DFT results

1. tetragonal Hf2AuSb3 [P-4m2, No. 115]: DFT (r2SCAN) elongation of the equilibrium shape 1, flatness of the equilibrium shape 1.12, mean surface energy of the equilibrium shape 0.89 J/m², formation energy of a 5 nm particle -0.305 eV per atom, sphericity of the equilibrium shape 0.91
2. LaPdGa6 [P4/mmm]: r2SCAN+rVV10 elongation of the equilibrium shape 1.04, flatness of the equilibrium shape 1, share of the equilibrium shape on its main form of face 42 %, mean surface energy of the equilibrium shape 1.168 J/m², formation energy of a 5 nm particle -0.417 eV per atom, sphericity of the equilibrium shape 0.95
3. tetragonal MnCo5Ga4 [P4/mmm, No. 123]: DFT (r2SCAN) elongation of the equilibrium shape 1.01, flatness of the equilibrium shape 1, mean surface energy of the equilibrium shape 1.793 J/m², formation energy of a 5 nm particle -0.023 eV per atom
4. ZrCuSn [Pnma]: DFT (r2SCAN) elongation of the equilibrium shape 1.01, flatness of the equilibrium shape 1.038, share of the equilibrium shape on its main form of face 33 %, mean surface energy of the equilibrium shape 1.46 J/m², formation energy of a 5 nm particle -0.219 eV per atom, sphericity of the equilibrium shape 0.95
5. tetragonal Sc2Mg2Ti [I4/mmm, No. 139]: DFT (r2SCAN) elongation of the equilibrium shape 1, flatness of the equilibrium shape 1.36, share of the equilibrium shape on its main form of face 33 %, mean surface energy of the equilibrium shape 1.069 J/m², formation energy of a 5 nm particle 0.180 eV per atom, sphericity of the equilibrium shape 0.91
6. tetragonal ordered InAs0.5P0.5 [P-4m2, No. 115]: r2SCAN+rVV10 elongation of the equilibrium shape 1, flatness of the equilibrium shape 1, share of the equilibrium shape on its main form of face 66 %, mean surface energy of the equilibrium shape 0.77 J/m², formation energy of a 5 nm particle -0.183 eV per atom, sphericity of the equilibrium shape 0.91
7. tetragonal LiNpSb2 [P4/nmm, No. 129]: r2SCAN+rVV10 elongation of the equilibrium shape 1, flatness of the equilibrium shape 1.03, mean surface energy of the equilibrium shape 0.94 J/m², formation energy of a 5 nm particle -0.591 eV per atom, sphericity of the equilibrium shape 0.93, share of the equilibrium shape on {001} 7 %
8. tetragonal HgSnAs2 [I-42d, No. 122]: r2SCAN+rVV10 elongation of the equilibrium shape 1.02, flatness of the equilibrium shape 1, share of the equilibrium shape on its main form of face 42 %, mean surface energy of the equilibrium shape 0.57 J/m², formation energy of a 5 nm particle 0.090 eV per atom, sphericity of the equilibrium shape 0.96
9. KRh2Sn [P63/mmc]: DFT (r2SCAN) elongation of the equilibrium shape 1, flatness of the equilibrium shape 2.09, share of the equilibrium shape on its main form of face 39 %, mean surface energy of the equilibrium shape 0.73 J/m², formation energy of a 5 nm particle 0.117 eV per atom, sphericity of the equilibrium shape 0.86
10. monoclinic LaV3O9 [P21/m, No. 11]: DFT (r2SCAN) elongation of the equilibrium shape 1.03, flatness of the equilibrium shape 1.4, share of the equilibrium shape on its main form of face 32 %, mean surface energy of the equilibrium shape 0.484 J/m², formation energy of a 5 nm particle -2.782 eV per atom, sphericity of the equilibrium shape 0.89
11. triclinic Sr3Ga4O9 [P-1, No. 2]: DFT (r2SCAN) elongation of the equilibrium shape 1.09, flatness of the equilibrium shape 1.333, share of the equilibrium shape on its main form of face 27 %, mean surface energy of the equilibrium shape 0.96 J/m², formation energy of a 5 nm particle -2.427 eV per atom, sphericity of the equilibrium shape 0.90
12. Li3CeBi2 [P-3m1]: r2SCAN+rVV10 elongation of the equilibrium shape 1, flatness of the equilibrium shape 1.19, share of the equilibrium shape on its main form of face 72 %, mean surface energy of the equilibrium shape 0.63 J/m², formation energy of a 5 nm particle -0.699 eV per atom, sphericity of the equilibrium shape 0.86